First-principles data

| formula | symmetry | method | remark | highest optical phonon frequency at Γ [cm^-1] |
|---|---|---|---|---|
| ZnPb3S4 | Amm2 | r²SCAN | without LO-TO splitting | 283 |
| ThCdNa2Te4 | P2/m | GGA-PBEsol | without LO-TO splitting | 167 |
| BaSrZn2O2S2 | P3m1 | r²SCAN | without LO-TO splitting | 612 |
| ordered In0.25Ga0.75P0.75Sb0.25 | R3m | GFN1-xTB (tight binding) | without LO-TO splitting | 355 |